| Formula | Space group | Case | Method | Result |
|---|---|---|---|---|
| orthorhombic SrCa2F6 | Immm | - | HSE06@PBE | computed smallest direct gap 9.150 eV |
| rhombohedral ordered Mg0.5Zn0.5O | R-3m | (10-10)-oriented surface, film thickness 3.5 Å | PBE+D3 | ionization energy 5.57 eV |